Calculated properties

formula & symmetry & functional & result \\
\hline
Ca$_3$MgZn$_3$ & Imm2, No. 44 & PET-OMAD-S (machine-learned potential) & shear modulus (Hill average) 15.68 GPa; Young's modulus (Hill average) 40.40 GPa; Poisson's ratio (Hill average) 0.288; longitudinal speed of sound in a polycrystal 4.034 km/s; transverse speed of sound in a polycrystal 2.201 km/s; elastic Debye temperature 250.1 K \\
NbRuCo$_2$ & Amm2, No. 38 & PET-OMat-S (machine-learned potential) & shear modulus (Hill average) 95.43 GPa; Young's modulus (Hill average) 250.6 GPa; Poisson's ratio (Hill average) 0.313; longitudinal speed of sound in a polycrystal 5.956 km/s; transverse speed of sound in a polycrystal 3.109 km/s; elastic Debye temperature 439.1 K \\
Co$_2$PtCu$_4$ & Imm2, No. 44 & EAM (force field) & shear modulus (Hill average) 52.31 GPa; Young's modulus (Hill average) 139.8 GPa; Poisson's ratio (Hill average) 0.337; longitudinal speed of sound in a polycrystal 4.320 km/s; transverse speed of sound in a polycrystal 2.144 km/s; elastic Debye temperature 314.5 K \\
FePtPdNi5 & P4/mmm & EAM (force field) & shear modulus (Hill average) 49.14 GPa; Young's modulus (Hill average) 134.2 GPa; elastic constant C11 228.7 GPa; elastic constant C12 132.7 GPa; elastic constant C13 157.4 GPa; elastic constant C33 165.6 GPa \\